Calculated properties

(100) barium titanate surface (Amm2) by r2SCAN -> surface energy 1.13 J/m2
gadolinium indate (P6_3cm), temperature: 400 by PBEsol -> proportion of heat-carrying phonon scattering caused by 4-phonon interactions at 400 K (Peierls-Boltzmann equation, DFT-PBEsol) 5.1 %, phonon mean free path at 50% cumulative lattice thermal conductivity at 400 K (BTE, PBEsol) 97.2 nm
NiZnSi2O6 (C2/c) by r2SCAN -> volume per atom 10.7 Å^3/atom
Al4GeO8 (C2/m) by HSE06, with r2SCAN's spin-orbit correction -> calculated bandgap of the photodiode absorber 5.95 eV
Ta4InBi3O16 (P2) by r2SCAN -> volume per atom 13.5 Å^3/atom
tetragonal yttrium pyrogermanate by r2SCAN0 -> net spin moment 0.00 μ_B/atom
LaAgCdAs2 (P3m1) by r2SCAN+rVV10 -> rigidity modulus 30.2 GPa, tensile modulus 79.6 GPa
CuLu3GeSe7 (P6_3) by AMSET without the carriers' screening of phonons (r2SCAN's bands fitted to HSE06's, with spin-orbit coupling) -> Fröhlich scattering fraction for electrons in the impurity-free crystal at 900 K 92 %, n-type power factor anisotropy at 900 K (AMSET, best-axis peak over worst-axis value at the same doping) 3.5, AMSET power factor at 900 K and optimal electron doping along the most favourable axis 11.5 μW/(cm K²), AMSET n-type conductivity at 900 K for n = 10¹⁹ cm⁻³ 18 S/cm, AMSET-calculated mobility at 900 K for an electron concentration of 10¹⁹ cm⁻³ 11 cm2/V·s
(211) Heusler FeCo2Si surface by r2SCAN -> surface energy 2.66 J/m2
Ba2PtZn (R3m) by optB86b-vdW -> E_form -0.57 eV atom⁻¹
laurionite-type strontium hydroxide iodide by HSE06 -> calculated minimum direct band gap 4.87 eV
Zr5Al3 (I4/mcm), (321) surface by r2SCAN -> work function φ 3.86 eV; vs experiment: Zr5Al3 (phase not stated): work function = 3 eV (1550 K, approximate)
GaCuZr4 (P4/mcc) by r2SCAN -> E_form -0.30 eV atom⁻¹
strontium imide (Pnma) by optB86b-vdW -> mass density 4.15 g/cc, signed distance to the hull of all other phases (positive above) -106 meV/atom
M-Ta3LiO8 by r2SCAN+rVV10 -> max. AOFM for longitudinal acoustic waves 3.71 10⁻¹⁵ s³/kg, Brillouin figure (n⁷p²/ρv)_max 194 10⁻⁹ m² s/kg, pressure dependence of the mean index of refraction d⟨n⟩/dP 2.87 10⁻³ per GPa, largest stress-optical coefficient 8.57 per TPa
Pd20Mn3P6 (Fm-3m) by r2SCAN -> bulk elastic modulus 169 GPa
AlNbPd2 (P4/mmm) by r2SCAN -> net spin moment 0.00 μ_B/atom
La2TiO5 (Pnma) by r2SCAN+U+rVV10 -> bulk elastic modulus 130 GPa
Bi2ZnB2O7 (Pba2) by HSE06 -> calculated minimum direct band gap 3.96 eV, calculated SOC-corrected band gap 3.43 eV; vs experiment: Bi2ZnB2O7 (phase not stated): band gap = 3.03 eV
CaRhGa6 (P4/mmm) by r2SCAN -> E_form -0.47 eV atom⁻¹
CuGa5O8 (F-43m) by Boltzmann equation in r2SCAN+U (remark: without scattering by electrons) -> lattice thermal conductivity anisotropy κ_max/κ_min at 300 K (r2SCAN+U, BTE) 1.00, lowest directional κL at 300 K (r2SCAN+U, phonon BTE) 6.15 W/(m K), mean phonon thermal conductivity κph at 300 K calculated using r2SCAN with a Hubbard U correction 6.15 W/(m K)
Pd2YO4 (I4_1/a) by r2SCAN -> rigidity modulus 66 GPa, tensile modulus 177 GPa
stannite Cu2ZnSiTe4 (I-42m) by MPB, on r2SCAN with the gap of HSE06 -> minimum pitch between two waveguides at 1550 nm 1079 nm
TbRb5O4 (Pmmn) by PBEsol, with the gap widened to HSE06's (remark: 4f levels left out) -> ε∞ (scissor-corrected to the HSE06 gap) 2.8, total (electronic + ionic) dielectric constant with the gap shifted to that of HSE06 7.9
PtCaP (P-6m2) by r2SCAN -> net spin moment 0.00 μ_B/atom
ordered Mg0.25Hg0.5Cd0.25Te (I-42m) by an independent-particle absorption spectrum (r2SCAN+rVV10, shifted to G0W0's gap) -> calculated optical absorption edge minus bandgap 0.04 eV, Δn at 589 nm 0.020, index of refraction at 589 nm 3.21
W2Zr (Fd-3m) by r2SCAN -> net spin moment 0.00 μ_B/atom
PtLuGe (Pnma) by r2SCAN -> blueshift of the highest-frequency Raman-active mode under 1% linear compression 11.9 cm-1
In5CuSe4S4 (C2), temperature: 600, bands: hse06, carriers: electrons, doping: 19 by phonons at Γ and the response to a field (r2SCAN) -> εs (AMSET input) 10.8, effective phonon energy for polar optical scattering 24 meV
CdZn4Se5 (I-4) by r2SCAN+rVV10 -> mass density 5.43 g/cc, signed distance to the hull of all other phases (positive above) 5 meV/atom, cohesive energy 2.96 eV atom⁻¹
Pb3TlLi6 (P2_1/m) by r2SCAN -> E_form -0.33 eV atom⁻¹
In2Se5 (C2/m) by r2SCAN -> r2SCAN high-frequency relative permittivity 9.37